Computed values

RuCuAl2 in P4/mmm, (110) surface, 4.3 Å film / PBE / E_vac − E_F: 4.68 eV
NbTiCN (112̄0) in R3m, #160, 6.1 Å thick film / PBE / E_vac − E_F: 3.76 eV
TaC in P63mc, (10-10) surface, 11.8 Å film / PBEsol / E_vac − E_F: 4.79 eV [experimental value: TaC (Fm-3m): work function = 3.8 eV]
intermetallic MnPd₄Zn (010) in P2₁/m, #11, 8.3 Å thick film / LDA (remark: not the ground state) / E_vac − E_F: 4.75 eV